With PBEsol+DMFT at 600 K with a fixed double counting, paramagnetic, we obtain for VSi6C6HS2 in P3m1 a charge gap of the paramagnetic DMFT solution of 0.0 eV, a DMFT mass enhancement of 1.38, a DMFT Sommerfeld coefficient per mole of formula units of 3.9 mJ/(mol K²), a largest single-axis instantaneous local moment from dynamical mean-field theory of 1.94 Bohr magnetons and a largest PM-state long-lived site magnetic moment along one axis calculated with DMFT of 0.49 Bohr magnetons.

With PBEsol+DMFT at 600 K with a fixed double counting, paramagnetic, we obtain for CrRu3 in P6_3/mmc a charge gap of the paramagnetic DMFT solution of 0.0 eV, a DMFT mass enhancement of 1.26, a DMFT Sommerfeld coefficient per mole of formula units of 13.9 mJ/(mol K²), a largest single-axis instantaneous local moment from dynamical mean-field theory of 2.16 Bohr magnetons and a largest PM-state long-lived site magnetic moment along one axis calculated with DMFT of 0.50 Bohr magnetons.

With r2SCAN+DMFT at 600 K with a fixed double counting, paramagnetic, we obtain for Al5CuFe4 in P4/m (double counting: fixed, bands: r2scan, kelvin: 600) a charge gap of the paramagnetic DMFT solution of 0.0 eV, a largest PM-state long-lived site magnetic moment along one axis calculated with DMFT of 0.82 Bohr magnetons and a largest single-axis instantaneous local moment from dynamical mean-field theory of 1.78 Bohr magnetons.

With PBEsol+DMFT at 600 K with a fixed double counting, paramagnetic, we obtain for Co4Ni in R-3m (double counting: fixed, bands: pbesol, kelvin: 600) a charge gap of the paramagnetic DMFT solution of 0.0 eV, a DMFT mass enhancement of 2.03, a DMFT Sommerfeld coefficient per mole of formula units of 69.8 mJ/(mol K²), a largest PM-state long-lived site magnetic moment along one axis calculated with DMFT of 0.74 Bohr magnetons and a largest single-axis instantaneous local moment from dynamical mean-field theory of 1.61 Bohr magnetons.

With r2SCAN+DMFT at 600 K with a fixed double counting, paramagnetic, we obtain for CoNi2B in Pnma (double counting: fixed, bands: r2scan, kelvin: 600) a charge gap of the paramagnetic DMFT solution of 0.0 eV, a largest PM-state long-lived site magnetic moment along one axis calculated with DMFT of 0.54 Bohr magnetons and a largest single-axis instantaneous local moment from dynamical mean-field theory of 1.48 Bohr magnetons.

With PBEsol+DMFT at 600 K with a fixed double counting, paramagnetic, we obtain for Ti5Mn4Ga in P4/mmm (double counting: fixed, bands: pbesol, kelvin: 600) a charge gap of the paramagnetic DMFT solution of 0.0 eV, a DMFT mass enhancement of 1.34, a DMFT Sommerfeld coefficient per mole of formula units of 23.2 mJ/(mol K²), a largest PM-state long-lived site magnetic moment along one axis calculated with DMFT of 0.46 Bohr magnetons and a largest single-axis instantaneous local moment from dynamical mean-field theory of 1.95 Bohr magnetons.

Calculations on Ca2CoN2Ni in P4_2/mnm (double counting: fixed, bands: pbesol, kelvin: 600) with PBEsol+DMFT at 600 K with a fixed double counting, paramagnetic yield a charge gap of the paramagnetic DMFT solution of 0.0 eV, a largest PM-state long-lived site magnetic moment along one axis calculated with DMFT of 1.48 Bohr magnetons and a largest single-axis instantaneous local moment from dynamical mean-field theory of 1.80 Bohr magnetons.

With PBEsol+DMFT at 600 K with a fixed double counting, paramagnetic, we obtain for GeHf2Ni9 in R3m a charge gap of the paramagnetic DMFT solution of 0.0 eV, a DMFT mass enhancement of 1.37, a DMFT Sommerfeld coefficient per mole of formula units of 19.2 mJ/(mol K²), a largest single-axis instantaneous local moment from dynamical mean-field theory of 1.03 Bohr magnetons and a largest PM-state long-lived site magnetic moment along one axis calculated with DMFT of 0.16 Bohr magnetons.